First-principles data

We ran r2SCAN+rVV10 on monoclinic CoMn2S3 (Cm) and found that its crystal density is 3.69 g cm⁻³, its energy above the convex hull of competing phases is 30 meV/atom and its E_coh is 4.39 eV atom⁻¹.
When NbSi (Cmcm) is calculated with DFT (r2SCAN), the crystal density is 6.55 g cm⁻³, the energy above the convex hull of competing phases is 40 meV/atom, the E_coh is 6.15 eV atom⁻¹ and the density of states at the Fermi energy is 0.51 per eV per atom.
When tetragonal CsCoO2 (I-42d) is calculated with r2SCAN+U, the crystal density is 5.20 g cm⁻³.
When orthorhombic Rh2Sn6Ge (Pmmn) is calculated with DFT (PBEsol), the crystal density is 7.98 g cm⁻³ and the density of states at the Fermi energy is 0.39 per eV per atom.
When cubic Sc6CuGaC2 (Fm-3m) is calculated with DFT (r2SCAN), the crystal density is 3.97 g cm⁻³, the energy above the convex hull of competing phases is 76 meV/atom, the E_coh is 5.16 eV atom⁻¹ and the density of states at the Fermi energy is 0.87 per eV per atom.
We ran DFT (r2SCAN) on monoclinic MoTe (C2/m) and found that its crystal density is 6.63 g cm⁻³, its energy above the convex hull of competing phases is -16 meV/atom, its E_coh is 4.23 eV atom⁻¹ and its density of states at the Fermi energy is 0.37 per eV per atom.
We ran DFT (r2SCAN) on orthorhombic Tc5RuSb (Pbcm) (without spin polarization) and found that its crystal density is 10.55 g cm⁻³, its E_coh is 5.73 eV atom⁻¹ and its density of states at the Fermi energy is 0.846 per eV per atom.
When tetragonal MgTi2VN4 (I-4m2) is calculated with DFT (PBEsol), the crystal density is 5.18 g cm⁻³, the energy above the convex hull of competing phases is 55 meV/atom and the density of states at the Fermi energy is 0.22 per eV per atom.
We ran DFT (r2SCAN) on LuFe2GeC (Cmcm) and found that its crystal density is 9.04 g cm⁻³, its energy above the convex hull of competing phases is 22 meV/atom, its E_coh is 5.39 eV atom⁻¹ and its density of states at the Fermi energy is 0.26 per eV per atom.
When tetragonal RaMn2N2 (I-4m2) is calculated with DFT (r2SCAN), the crystal density is 7.44 g cm⁻³, the energy above the convex hull of competing phases is 179 meV/atom, the E_coh is 3.93 eV atom⁻¹ and the density of states at the Fermi energy is 0.15 per eV per atom.
We ran DFT (PBEsol) on tetragonal CaMn4C3 (P4/mmm) and found that its crystal density is 5.66 g cm⁻³, its energy above the convex hull of competing phases is 138 meV/atom and its density of states at the Fermi energy is 0.70 per eV per atom.
When orthorhombic Ti2SiAs (Cmcm) is calculated with DFT (r2SCAN), the crystal density is 5.19 g cm⁻³, the energy above the convex hull of competing phases is 51 meV/atom, the E_coh is 5.10 eV atom⁻¹ and the density of states at the Fermi energy is 0.49 per eV per atom.